Calculated properties

BaSrCu2As2 (space group P-3m1, #164) was studied in DFT (r2SCAN), where its PDOS(EF) of barium 5d orbitals per eV per atom of Ba equals 0.19, its PDOS(EF) of strontium 4d orbitals per eV per atom of Sr equals 0.040, its PDOS(EF) of copper 3d orbitals per eV per atom of Cu equals 0.013, its PDOS(EF) of arsenic 4s orbitals per eV per atom of As equals 0.00 and its PDOS(EF) of arsenic 4p orbitals per eV per atom of As equals 0.031.
Na2ReCl6 (space group R-3, #148) was studied in r2SCAN+rVV10 shifted to the HSE06 gap, where its RI at 589 nm (polarization ⊥ c) equals 1.91 and its refractive index nc at 589 nm equals 1.90.
Within DFT (r2SCAN), Ca2La2MgTi3O12 (space group P1) is found to have a G-modulus of 92.0 GPa, a Young's modulus of elasticity of 231 GPa, a Poisson ratio (ν) of 0.26, a theoretical density of 5.08 g cm⁻³, a bulk modulus of 158 GPa and an AU of 0.13.
Within DFT (r2SCAN), YZrB4 (space group P6/mmm, #191) is found to have a DOS at the Fermi level of 0.23 per eV per atom.
Within r2SCAN+U, Sr4GaMoO8 (space group Cmmm) is found to have a highest spin moment in any atom-centred sphere of 0.52 μ_B.
Hg2CdSe2S (space group Cmc2_1, #36) was studied in r2SCAN+rVV10, where its S 3p PDOS per atom integrated over occupied states equals 5.1 and its occupied S 3p band center relative to the valence band maximum equals -2.66 eV.
FeTi(PO4)2 (space group P1) was studied in hybrid DFT (HSE06), where its calculated min. direct gap equals 0.98 eV.
Ba3Ta2N5F2 (space group I4/mmm, #139) was studied in hybrid DFT (HSE06), where its calculated Eg equals 0.00 eV.
Within hybrid DFT (HSE06), Au(O2)F (space group C2221) is found to have a calculated min. direct gap of 2.25 eV, a calculated band-gap energy (incl. SOC) of 1.80 eV and a calculated minimum direct band gap with spin-orbit coupling of 2.17 eV.
Within r2SCAN+rVV10, Sr2In3Bi2 (space group C2/m) is found to have a heat of formation of -0.52 eV/atom.
Within r2SCAN + SOC, AuInSnS3 (space group Cmcm, #63) is found to have a valence-band spin splitting of 0.00 meV, a k-linear spin-splitting coefficient of the valence band of 0.00 eV Å, a conduction band spin-splitting energy of 0.00 meV and a spin-splitting coefficient α for conduction electrons of 0.00 eV Å.
Sc2MgRh4Al (space group P4/mmm) was studied in DFT (r2SCAN), where its unscreened plasma frequency equals 4.60 eV, its RMS Fermi velocity equals 6.25 ×10⁵ m/s, its ρ·λ equals 15.3 ×10⁻¹⁶ Ω m², its lowest plasma frequency ωp equals 4.58 eV, its largest principal value of ωp equals 4.63 eV and its ρ × λ (best axis) equals 15.2 ×10⁻¹⁶ Ω m².
Within hybrid DFT (HSE06), BaLuFe4O7 (space group P2_1, #4) is found to have a size of the largest magnetic moment inside any iron atomic sphere of 3.75 μ_B and a size of the largest magnetic moment inside any oxygen atomic sphere of 0.20 μ_B.
Within r2SCAN+rVV10, Cs2KGaP2 (space group Ibam, #72) is found to have an effective mass of electrons along the crystallographic a axis of 0.20 mₑ, an electron effective mass along c of 0.27 mₑ and a me* along b of 0.28 mₑ.
Within DFT (r2SCAN), TlVO2(TeO3) (space group Pna21) is found to have a hole effective mass along b of 3.9 mₑ, a hole eff. mass (a direction) of 4.0 mₑ and a hole mass parallel to the c-axis of 4.7 mₑ.
Hf3Fe (space group Immm, #71) was studied in DFT (r2SCAN), where its Hf 5d PDOS per atom integrated over occupied states equals 3.1, its band center ε_5d − EF of occupied Hf states equals -2.04 eV, its Fe 3d PDOS per atom integrated over occupied states equals 6.9 and its band center ε_3d − EF of occupied Fe states equals -1.86 eV.